r²SCAN ΔSCF on r²SCAN+rVV10 geometries gives a surface Ru atom (bonded to H and 9 Ru; level with the adsorbate-free surface's top heavy atom; one of 2 alike) beside reacted HexSH (split into C6H13S (on Ru) and H (on Ru)) on bare Ru(0001) (coverage 0.99 per nm²) (remark: its lab check passed, but had no case like this; other products may be lower) a Ru 3d5/2 binding energy (referenced to the Fermi level, calibrated to one measured line) of 279.65 eV, a Ru 3d5/2 chemical shift referenced to the substrate's own Ru 3d5/2 line of -0.34 eV, a Ru 3d5/2 XPS shift due to initial-state effects, measured from the substrate's own peak of -0.27 eV and a final-state contribution to the Ru 3d5/2 core-level shift relative to the substrate peak of -0.07 eV.